With HSE06 ΔSCF on r2SCAN+rVV10 geometries, we obtain for an In atom (in C2H7InNO; bonded to O and N, and to 2 O of the surface) of the adsorbed product of the step O-In(NMe2)2* + H2O → O-In(NMe2)(OH)* + HNMe2 (earlier: In(NMe2)3 monomer binds at O-H and loses NMe2 as HNMe2) on InGaZnO4 (amorphous, 6.9 surface OH per nm²) (0.86 nm⁻² coverage) (remark: not checked against measurements; one small patch, and a learned potential made the glass; the surface is metastable, as it has a lower form; the product may have lower forms) a core-level In 3d5/2 binding-energy shift (relative to In bonded to 3 N in gaseous In(NMe2)3) of -0.19 eV.